DFT results

With r²SCAN, we obtain for Y4NiRu2 [R-3m] a (ρλ)_max (worst transport axis) of 25.8 ×10⁻¹⁶ Ω m². With r²SCAN, we obtain for Zr₆AuIn [Pm3̄, #200] a 4d orbital population per Zr atom (occupied states) of 3.1, a band center ε_4d − EF of occupied Zr states of -1.24 eV, a 5d orbital population per Au atom (occupied states) of 9.4, a band center ε_5d − EF of occupied Au states of -4.94 eV, a 5s orbital population per In atom (occupied states) of 1.1 and a band center ε_5s − EF of occupied In states of -6.24 eV. Calculations on beta-MgPd₃ with r²SCAN yield a modulus of rigidity (G) of 40.6 GPa, a Young's modulus of elasticity of 111 GPa, a transverse contraction ratio of 0.37, a crystallographic density Dx of 9.39 g/cc, a bulk modulus of elasticity of 143 GPa and an AU of 2.1. Calculations on Ag3SeF [R3] with HSE06 yield a calculated Eg of 1.2 eV. Calculations on AmAt₃ [R3̄, #148] with r²SCAN+rVV10 yield an Am spin moment magnitude (with SOC) of 6.11 μB and a net spin moment μS from a spin-orbit calculation of 6.08 μB per formula unit. Calculations on Ca₁₂Ag₆In [Im3̄, #204] with r²SCAN yield an electronic density of states at the Fermi level N(EF) of 0.78 per eV per atom. With r²SCAN, we obtain for Na₄LiBiO₅ [C2/m, #12] a ΔE(VB1–VB2) of 0.03 eV. With r²SCAN, we obtain for ScHf₂Zr₅ [I4/mmm, #139] a Sc 3d contribution to N(EF) in states per eV per Sc atom of 0.81, a Hf 5d contribution to N(EF) in states per eV per Hf atom of 1.18 and a Zr 4d contribution to N(EF) in states per eV per Zr atom of 1.28. With r²SCAN+rVV10, we obtain for Sr4As [Pm-3m] a CIE L* of 66, an a* of -5, a b* of -4 and a CIELAB chroma C* of 7. With r²SCAN, we obtain for La₃Pt₂Cu₂Si₄ [Immm, #71] a C11 of 183 GPa, a C12 of 46.4 GPa, a C13 of 81.5 GPa, a C22 of 155 GPa, a C23 of 89.5 GPa and a C33 of 183 GPa. Calculations on ScNiSi₂ [Cmcm, #63] with r²SCAN yield a mean atomic volume of 15 Å³/atom. With r²SCAN, we obtain for Rh₅Al₂Si [Pbam, #55] a CIE L* of 82, an a* of -2, a b* of 0.00 and a CIELAB chroma C* of 2. Calculations on CaGaSn [P6₃/mmc, #194] with r²SCAN yield a nearest-neighbour bond length d(Ga–Sn) of 2.74 Å, a nearest-neighbour bond length d(Ca–Ga) of 2.98 Å and a nearest-neighbour bond length d(Ca–Sn) of 3.29 Å. With GW (G0W0 from r²SCAN), we obtain for Ti₂VO₆ [P4₂/mnm, #136] a calculated Eg of 1.5 eV. With r²SCAN+rVV10 shifted to the HSE06 gap, we obtain for RbAgSe [P6̄m2, #187] a n⊥c (λ = 589 nm) of 2.62 and a refractive index along the c axis at 589 nm of 2.10. Calculations on Ca₃RhN₃ [P6₃/m, #176] with r²SCAN yield a Ca 3d contribution to N(EF) in states per eV per Ca atom of 0.25, a Rh 4d contribution to N(EF) in states per eV per Rh atom of 1.08 and a N 2p contribution to N(EF) in states per eV per N atom of 0.53. With r²SCAN, we obtain for AcNbO₄ [I4₁/a, #88] a calculated smallest valence-to-conduction band separation at the same k-point of 4.99 eV and a bandgap calculated with spin–orbit coupling (SOC) of 4.94 eV. Calculations on BaCdScF₇ [Cmcm, #63] with r²SCAN + spin-orbit coupling yield a r²SCAN bandgap including SOC of 5.74 eV. With r²SCAN, we obtain for Co₃IrSb₁₂ [R3̄, #148] an effective mass of electrons of 0.20 m_0. Calculations on CaSnSe₂F [P4/nmm, #129] with r²SCAN+rVV10 yield a daylight transmittance of a 10 nm film of 80 %, a hyperbolic spectral bandwidth Δ(ħω) of 1.23 eV and a mean ε2 over 800–2500 nm (interband only, no Drude term) of 0.38. Calculations on CuSc₂(P₂O₇)₂ [P2₁/c, #14] with r²SCAN yield an a-axis hole mass mh,a of 6.0 m_0, a mh* (∥ b) of 6.2 m_0 and an effective mass of holes along c* of 20 m_0. With r²SCAN, we obtain for Ti₂CrB₂ [P4/mbm, #127] a ΔEf of -0.7 eV per atom. With r²SCAN+U, we obtain for ZnMn₃Nb₂O₉ [P3c1, #158] a C11 of 250 GPa, a C12 of 133 GPa, a C13 of 94.3 GPa, a C33 of 231 GPa, a C44 of 42.3 GPa and a C14 of 10.1 GPa. With r²SCAN, we obtain for TiPd₂ [I4/mmm, #139] a mean ε2 over 800–2500 nm (interband only, no Drude term) of 19. Calculations on FeF₃ [C2/m, #12] with r²SCAN+U+rVV10 yield a calculated smallest valence-to-conduction band separation at the same k-point of 3.84 eV. Calculations on C4H7GaO8 [Ibam] with r²SCAN+rVV10 shifted to the HSE06 gap yield an E_onset (direct absorption, α = 1/μm) of 6.52 eV, a calculated E_onset − Eg of 0.08 eV, an E_onset (direct absorption, α = 10/μm) of 7.46 eV, a direct optical absorption coefficient α at λ = 589 nm of 0.00 per μm and an ideal solar cell efficiency for a 0.5 μm thick absorber with direct absorption only of 0.0 %. Calculations on Hf3Zr2Bi2 [C2/m] with r²SCAN yield an absorption cross section per unit volume of a small sphere in water from 400 to 700 nm of 12 μm²/μm³ and an absorption cross section per unit volume of a small sphere in water from 700 to 1350 nm of 5.0 μm²/μm³. With r²SCAN+rVV10, we obtain for RuOF₂ [Immm, #71] a C44 of 12.4 GPa, a C55 of 17.1 GPa and a C66 of 50.5 GPa. With r²SCAN, we obtain for Na₃Er₃TeS₈ [R3̄m, #166] a nearest-neighbour bond length d(Te–S) of 2.67 Å, a nearest-neighbour bond length d(Er–S) of 2.71 Å and a nearest-neighbour bond length d(Na–S) of 2.90 Å. With r²SCAN, we obtain for LaCr₂Si₂C [P4/mmm, #123] a total magnetic moment per atom of 0.0 μB per atom. Calculations on GdNi₃Al₉ [R32, #155] with r²SCAN yield a slope of ln(magnetic moment) vs. ln(volume) of 0.05 and a bulk modulus of elasticity of 113 GPa. With r²SCAN, we obtain for HgNpGe2O8 [C2/m] an effective mass of electrons of 12.00 m_0.